When the reaction Ga-O + H2O → Ga-OH + H-O of one molecule with one Ga-O bond in InGaZnO4 (amorphous) (one site chosen for a low-lying TS, bond length 1.91 Å, attacked Ga neighbors: 5 O, leaving O neighbors: 2 Ga + 1 In, angles to the bond: 104°, 105°) is calculated with r2SCAN+rVV10 (remark: barely checked against measurements; a learned potential made the glass; other bonds change too; probably about 0.2 eV too low, to judge by coupled cluster on molecules; the search is unsure in glasses with a metal; a higher saddle may lie on the way), the transition-state energy (relative to the free gas and the empty glass) is -0.34 eV.
When the reaction Ti-O + CH3OH → Ti-OCH3 + H-O of one molecule with one Ti-O bond in TiO2 (amorphous) (representative scissile bond of 1.95 Å, attacked Ti center 6-fold coordinated by O, departing O 3-fold by Ti, angled 107° and 135° from that bond) is calculated with PBE0-D3(BJ) on r2SCAN+rVV10 geometries (remark: barely checked against measurements; a learned potential made the glass; other bonds change too; probably about 0.2 eV too low, to judge by coupled cluster on molecules; the search is unsure in glasses with a metal; the attacked bond doesn't fully break; a higher saddle may lie on the way), the transition-state energy (relative to the free gas and the empty glass) is 3.89 eV.
We ran r2SCAN+rVV10 on the etch step (*O)SiF3 + HCl(g) + H2O(g) → *OH + H2O(g) + SiClF3(g) (HCl breaking the last Si-O back bond, with H2O as the proton's relay; once the site has reacted with 2 HF) on (101) surface of α-cristobalite SiO2 with a single-silanol density of 4.9 nm⁻² (lateral cell size: 1.63 nm²) (remark: this method missed its lab check on barriers; a higher saddle may lie on the way; the saddle covers only a later part of the step; the saddle may be that of another motion) and found that its transition-state energy (relative to the separated reactants) is -0.09 eV.
When the reaction Si-N + HCl → Si-Cl + H-N of one molecule with one Si-N bond in Si2N2O (amorphous) (one site chosen for a low TS energy: bond length 1.73 Å, Si under attack bound to 1 O and 3 N, departing N bound to 3 Si at 93° and 156° from the bond) is calculated with r2SCAN+rVV10 (remark: barely checked against measurements; a learned potential made the glass; probably about 0.2 eV too low, to judge by coupled cluster on molecules; the attacked bond doesn't fully break; a higher saddle may lie on the way), the transition-state energy (relative to the free gas and the empty glass) is 0.91 eV and the activation barrier (from the molecule's lowest state beside the bond) is 0.65 eV.
When the reaction Al-O + HCl → Al-Cl + H-O of one molecule with one Al-O bond in Al3O3N (amorphous) (a single 1.76 Å bond taken as typical, Al under attack has 2 Al–O and 2 Al–N bonds, leaving O bridges 3 Al with angles of 93° and 137° to the attacked bond) is calculated with rev-vdW-DF2 on r2SCAN+rVV10 geometries (remark: barely checked against measurements; a learned potential made the glass; other bonds change too; probably about 0.2 eV too low, to judge by coupled cluster on molecules; the search is unsure in glasses with a metal; the attacked bond doesn't fully break), the transition-state energy (relative to the free gas and the empty glass) is 3.66 eV and the activation barrier (from the molecule's lowest state beside the bond) is 0.10 eV.
When the reaction Si-O + H2 → Si-H + H-O of one molecule with one Si-O bond in Si4O5N2 (amorphous) (for one representative 1.63 Å Si–O bond, attacked Si coordinated by 2 O and 2 N, leaving O by 2 Si, Si–O–Si angle 152°) is calculated with r2SCAN on r2SCAN+rVV10 geometries (remark: barely checked against measurements; a learned potential made the glass; probably about 0.2 eV too low, to judge by coupled cluster on molecules; the highest of 2 saddles), the transition-state energy (relative to the free gas and the empty glass) is 2.83 eV and the activation barrier (from the molecule's lowest state beside the bond) is 2.88 eV.
We ran rev-vdW-DF2 on r2SCAN+rVV10 geometries on the reaction Si-O + HCl → Si-Cl + H-O of one molecule with one Si-O bond in borophosphosilicate glass with three B and two P to 14 Si (modelled as Si28B6P4O75) (at one 1.61 Å bond picked as typical, with the attacked Si bonded to 4 O, and the leaving O to 2 Si at an angle of 147° to the bond) (remark: barely checked against measurements; the glass is a bond-switching model; probably about 0.2 eV too low, to judge by coupled cluster on molecules; the highest of 2 saddles) and found that its transition-state energy (relative to the free gas and the empty glass) is 1.54 eV and its activation barrier (from the molecule's lowest state beside the bond) is 1.83 eV.
We ran rev-vdW-DF2 on r2SCAN+rVV10 geometries on the reaction W-O + H2 → W-H + H-O of one molecule with one W-O bond in WO3 (amorphous) (minimum over the sampled bonds of this type) (remark: barely checked against measurements; a learned potential made the glass; its cells are open ones, with large voids; probably about 0.2 eV too low, to judge by coupled cluster on molecules; the search is unsure in glasses with a metal; reducing the cations instead may be far more favourable; may be too high, as the bonds picked for it gave no value; the attacked bond doesn't fully break) and found that its transition-state energy (relative to the free gas and the empty glass) is 1.36 eV.
We ran rev-vdW-DF2//r2SCAN+rVV10 on the etch step (*N)2(*NH)Si(CH3) + HF(g) + H2O(g) → (*N)2SiF(CH3)···*NH2 + H2O(g) (HF adding across the Si-N back bond (to *NH), with H2O as the proton's relay) on NH2/NH-terminated β-Si3N4(0001) (6.0 NH2/nm², 6.0 NH/nm²) (lateral cell size: 1.50 nm²) (remark: r2SCAN+rVV10 missed its lab check on barriers) and found that its transition-state energy (relative to the separated reactants) is 0.01 eV and its reverse barrier (from an intermediate) is 0.33 eV.
When the reaction Si-O + H2 → Si-H + H-O of one molecule with one Si-O bond in amorphous ZrSiO4 (at one 1.64 Å bond picked as typical, with the attacked Si bonded to 4 O, and the leaving O to 2 Si at an angle of 120° to the bond) is calculated with PBE0-D3(BJ) on r2SCAN+rVV10 geometries (remark: barely checked against measurements; a learned potential made the glass; other bonds change too; probably about 0.2 eV too low, to judge by coupled cluster on molecules; the search is unsure in glasses with a metal; the highest of 2 saddles), the transition-state energy (relative to the free gas and the empty glass) is 2.38 eV and the activation barrier (from the molecule's lowest state beside the bond) is 2.33 eV.
We ran r2SCAN on r2SCAN+rVV10 geometries on the reaction Si-C + HBr → Si-Br + H-C of one molecule with one Si-C bond in amorphous silicon oxycarbide with 9% C and no H (modelled as Si42C10O64) (lowest found in a search over such bonds) (remark: barely checked against measurements; the glass is a bond-switching model; probably about 0.2 eV too low, to judge by coupled cluster on molecules; the molecule may have easier ways to react) and found that its transition-state energy (relative to the free gas and the empty glass) is 1.43 eV.
When the reaction Si-O + H2S → Si-SH + H-O of one molecule with one Si-O bond in fluorine-doped silicate glass (SiOF) with 7 at% F (Si36F8O68 supercell) (single site selected for low ETS, d(Si–O) = 1.62 Å, θ(Si–O–Si) = 122°, attacked Si bonded to 1 F + 3 O, leaving O to 2 Si) is calculated with PBE0-D3(BJ) on r2SCAN+rVV10 geometries (remark: barely checked against measurements; the glass is a bond-switching model; probably about 0.2 eV too low, to judge by coupled cluster on molecules), the transition-state energy (relative to the free gas and the empty glass) is 1.33 eV and the activation barrier (from the molecule's lowest state beside the bond) is 1.38 eV.
When the reaction B-N + H2S → B-SH + H-N of one molecule with one B-N bond in amorphous sp²-bonded BN (mean over 3 typical bonds) is calculated with PBE0-D3(BJ) on r2SCAN+rVV10 geometries (remark: barely checked against measurements; the glass is a bond-switching model; probably about 0.2 eV too low, to judge by coupled cluster on molecules; at some sites the attacked bond doesn't fully break; at some sites a higher saddle may lie on the way), the transition-state energy (relative to the free gas and the empty glass) is 1.91 eV and the activation barrier (from the molecule's lowest state beside the bond) is 2.16 eV.
We ran r2SCAN+rVV10 on the reaction Si-Si + HBr → Si-Br + H-Si of one molecule with one Si-Si bond in amorphous SiOₓ with x = 1.75 (modelled as Si40O70) (lowest found in a search over such bonds) (remark: barely checked against measurements; the glass is a bond-switching model; probably about 0.2 eV too low, to judge by coupled cluster on molecules) and found that its transition-state energy (relative to the free gas and the empty glass) is 0.76 eV.
We ran r2SCAN on r2SCAN+rVV10 geometries on the reaction Si-Si + CH3OH → Si-OCH3 + H-Si of one molecule with one Si-Si bond in hydrogenated amorphous silicon, with 10% H (modelled as H12Si108) (mean over 3 typical bonds) (remark: barely checked against measurements; a learned potential made the glass; some cells of the glass have a lower form; probably about 0.2 eV too low, to judge by coupled cluster on molecules; many such bonds gave no path; at some sites the attacked bond doesn't fully break; at some sites a higher saddle may lie on the way) and found that its transition-state energy (relative to the free gas and the empty glass) is 3.22 eV.
We ran r2SCAN+rVV10 on the reaction Ge-S + H2 → Ge-H + H-S of one molecule with one Ge-S bond in GeS2 (amorphous) (single site chosen for a low-energy product: bond length 2.14 Å, Ge under attack with 3 S neighbors, departing S with 2 Ge neighbors and a bond angle of 104°) (remark: barely checked against measurements; a learned potential made the glass; probably about 0.2 eV too low, to judge by coupled cluster on molecules; the attacked bond doesn't fully break) and found that its transition-state energy (relative to the free gas and the empty glass) is 1.14 eV and its activation barrier (from the molecule's lowest state beside the bond) is 1.23 eV.